Simulation summary

[r²SCAN] YNi₂B₂ (C2/c): absorption of a small sphere in water (400 to 700 nm) = 20 μm²/μm³, absorption of a small sphere in water (700 to 1350 nm) = 6.1 μm²/μm³
[r²SCAN] Hf₃Zr₂Ni₂ (C2/m): absorption of a small sphere in water (400 to 700 nm) = 15 μm²/μm³, absorption of a small sphere in water (700 to 1350 nm) = 4.5 μm²/μm³
[r²SCAN] La₂Pd₄AgSi₃ (P4̄m2): absorption of a small sphere in water (400 to 700 nm) = 24 μm²/μm³, absorption of a small sphere in water (700 to 1350 nm) = 7.4 μm²/μm³
[r²SCAN] Pd₃Ag₄Au₄ (Immm): absorption of a small sphere in water (400 to 700 nm) = 24 μm²/μm³, absorption of a small sphere in water (700 to 1350 nm) = 5.3 μm²/μm³